Simulation summary

SrAgAs (space group No. 189) | r2SCAN | colour parameter L*: 68 | a* (CIELAB colour): -1 | CIELAB b* (+ yellow, − blue): -8 | CIELAB chroma C*: 8
BaAgGe (space group No. 51) | r2SCAN | Ge 4p PDOS per atom integrated over occupied states: 3.4 | band center ε_4p − E_F of occupied Ge states: -2.43 eV
CaY4Al5 (space group No. 123) | r2SCAN | Y–Al nearest-neighbor distance: 3.12 Å | Ca–Al nearest-neighbor distance: 3.19 Å
Fe3GaAl2 (space group No. 47) | r2SCAN | log-log slope of magnetic moment versus volume: 1.21 | bulk modulus of elasticity: 135 GPa